Calculated properties

## CuIn27As27I in R3
HSEsol results
total magnetic moment per atom: 0.00 μ_B/atom

## Bi24Cu7MnO48 in C2
r²SCAN+U results
bulk modulus B: 41 GPa

## CaBiN in Cmcm
r²SCAN+rVV10 results
formation energy per atom: -0.48 eV per atom

## HfNb3Re2B4 in Amm2
DFT (r2SCAN) results
bulk modulus B: 286 GPa

## Mo2GeB2 in Pmmn
DFT (r2SCAN) results
bulk modulus B: 213 GPa

## ZrTe2O8 in C2/c, K_i center
r²SCAN, against HSE06's band edges results
position of the defect's donor level below E_CBM: 0.47 eV
depth of the deepest CTL from the closest band edge: 0.47 eV

## CsNa2Ba2H5I2 in I4/mmm
DFT (r2SCAN) results
bulk modulus B: 21 GPa

## Ba8Ag2As2Se3S in P-4m2
DFT (r2SCAN) results
ρ_calc: 4.81 g cm⁻³
energy relative to competing phases: 107 meV per atom
cohesive energy: 3.96 eV per atom

## NaBiSiO5 in Pnma
DFT (r2SCAN) results
bulk modulus B: 101 GPa

## PdHf8C4Br8 in P3m1
DFT (PBEsol) results
bulk modulus B: 57 GPa

## Tl4Sr3O5 in C2/m
DFT (r2SCAN) results
rigidity modulus: 17 GPa
Young's modulus: 42 GPa

## VSbO3 in Pnma
r²SCAN+rVV10 results
cell volume per atom: 11.6 Å^3/atom